Simulation summary

crystal  symmetry  theory  result
Ni6Si2B  P-62m  r2SCAN  mean Bader effective charge Q_B of Ni -0.11 e; mean Bader effective charge Q_B of Si 0.45 e; mean Bader effective charge Q_B of B -0.24 e
SnNi5Lu  Pnma  r2SCAN  mean Bader effective charge Q_B of Lu 1.65 e; mean Bader effective charge Q_B of Ni -0.37 e; mean Bader effective charge Q_B of Sn 0.19 e
AlZn4Au3Y2  P-4m2  r2SCAN  mean Bader effective charge Q_B of Y 1.79 e; mean Bader effective charge Q_B of Au -1.44 e; mean Bader effective charge Q_B of Zn -0.10 e; mean Bader effective charge Q_B of Al 1.13 e
CdZnSe2  R3m  r2SCAN+rVV10  mean Bader effective charge Q_B of Cd 0.79 e; mean Bader effective charge Q_B of Zn 0.84 e; mean Bader effective charge Q_B of Se -0.82 e
Cr2Pt9Au  P4/mmm  r2SCAN  mean Bader effective charge Q_B of Cr 1.21 e; mean Bader effective charge Q_B of Pt -0.27 e; mean Bader effective charge Q_B of Au 0.03 e
DyLa2K3Te6  C2/m  r2SCAN+rVV10  mean Bader effective charge Q_B of K 0.79 e; mean Bader effective charge Q_B of La 1.76 e; mean Bader effective charge Q_B of Dy 1.81 e; mean Bader effective charge Q_B of Te -1.29 e
CaIn3Sn  Cmcm  r2SCAN  mean Bader effective charge Q_B of Ca 1.36 e; mean Bader effective charge Q_B of In -0.17 e; mean Bader effective charge Q_B of Sn -0.86 e
Sr3As2F  C2/c  r2SCAN+rVV10  mean Bader effective charge Q_B of Sr 1.45 e; mean Bader effective charge Q_B of As -1.73 e; mean Bader effective charge Q_B of F -0.89 e